DFT results

GaAl<sub>2</sub>BSb<sub>4</sub> in Pmm2, no. 25
functional: PET-OMat-S (machine-learned potential)
energy of formation: 0.1 eV per atom

Zr<sub>6</sub>Ge<sub>2</sub>Al in P-62m, no. 189
functional: r2SCAN-L
theoretical band gap: 0.0 eV

Cd<sub>3</sub>HgSe<sub>2</sub>Te<sub>2</sub> in P3m1, no. 156
functional: DFT-r2SCAN
theoretical smallest direct gap: 0.256 eV

YAl<sub>2</sub>N<sub>3</sub> in Imm2, no. 44
functional: SCAN+rVV10
energy of formation: -1.6 eV per atom

SnSi2Ge2 in Cm, at 0.5 GPa
functional: DFT-HSE06
theoretical band gap: 0.8 eV

TaSi in I4<sub>1</sub>md, no. 109
functional: DFT (LDA)
volume: 16 Å³ per atom

HfZrNbN3 in P63mc
functional: DFT-HSE06
density of states within about 0.4 eV of the Fermi level: 0.146 states/eV per atom

NbMo5PtCu in Pmm2
functional: DFT-r2SCAN
density: 11.25 g/cm³
mean distance to the nearest neighbour: 2.524 Å
lattice constant a: 4.968 Å
lattice constant b: 4.969 Å
lattice constant c: 4.972 Å
mean distance from the Cu site to its 12 nearest neighbours: 2.769 Å

Zr4CN3 in P-3m1
functional: DFT (LDA)
remark: doubtful: it includes the strain energy of another functional's geometry
energy of formation: -1.8 eV per atom

BeZnSe<sub>2</sub> in R3m, no. 160
functional: DFT-PBEsol
remark: doubtful: it relaxed to a cell whose proportions differ from the given one's by over 8%
volume: 20 Å³ per atom

In<sub>2</sub>Sb in P6<sub>3</sub>/mmc, no. 194
functional: DFT-r2SCAN
volume: 27 Å³ per atom

Fe<sub>3</sub>CoNi<sub>2</sub> in Pmmm, no. 47
functional: LDA (VWN)
net moment: 1.6 μB per atom